DFT results

DFT (r2SCAN) gives Ti<sub>2</sub>InC MAX phase (spin-orbit: if heavy) an electrical resistivity of a square nanowire 8 nm wide at room temperature (r2SCAN, with any SOC correction) of 18.1 μΩ cm.
DFT (r2SCAN) predicts that RuSi<sub>2</sub> (No. 64) has a mass density of 6.25 g/cm^3, a decomposition energy ΔE<sub>d</sub> (compound minus competing phases) of -47 meV atom⁻¹ and an E<sub>coh</sub> per atom of 5.78 eV/atom.
DFT (r2SCAN) predicts that Hf2TiNbN4 (R-3m) has an E<sub>f</sub> of -1.7 eV/atom.
r²SCAN+rVV10 gives Sr<sub>4</sub>Ca<sub>2</sub>Cd<sub>3</sub>Sb<sub>6</sub> (No. 6) a mass density of 5.28 g/cm^3, a decomposition energy ΔE<sub>d</sub> (compound minus competing phases) of 39 meV atom⁻¹ and an E<sub>coh</sub> per atom of 3.17 eV/atom.
DFT (r2SCAN) predicts that a (10-11) slab of Sr<sub>2</sub>Pb (No. 194) has a surface energy per unit area of 0.6 J m⁻².
evGW0 gives IrP<sub>2</sub> (No. 15) a computed band gap of 1.1 eV. When IrP2 (arsenopyrite, P21/c) is measured, the optical gap is 1.1 eV (single crystal, 295 K, contains 0.24 wt% Sn and 0.006 wt% Cu, optical absorption).
strained cells' levels (r²SCAN, without spin-orbit coupling) predicts that Cu<sub>3</sub>HgZn<sub>2</sub>GaSiTe<sub>8</sub> (No. 16) has a deformation potential constant for holes of 2.1 eV.
DFT (r2SCAN) predicts that SrZn2P2 (P-3m1) has a mean atomic volume of 20 Å^3/atom.
time-dependent r²SCAN gives ReRuOs (No. 40) a main EELS peak energy (TDDFT) of 30.2 eV.
r²SCAN+rVV10 predicts that a (102) slab of LaZnPO (No. 129) has a surface energy per unit area of 0.9 J m⁻².
DFT (r2SCAN) gives W<sub>13</sub>Mo<sub>3</sub> (No. 38) a ρ(300 K) of 6 μΩ cm.
r²SCAN+U gives BeCrB<sub>3</sub>O<sub>7</sub> (No. 160) a net magnetic moment μ of 0.0 μB per atom.
HSE06+D3 predicts that CuBTe<sub>2</sub> (No. 122) has a mean atomic volume of 21 Å^3/atom.
isotropic Eliashberg theory in r²SCAN predicts that Sc5O4 (P-3m1) has an isotropic Eliashberg T<sub>c</sub> of 10.4 K.
r²SCAN+rVV10 predicts that Ta<sub>8</sub>WOsSb<sub>2</sub> (No. 115) has a bulk modulus of 226 GPa.
r²SCAN, for one domain at 0 K gives BaGa3AlThN6 (P1) an abs(d<sub>33</sub>) of 3.4 pC/N.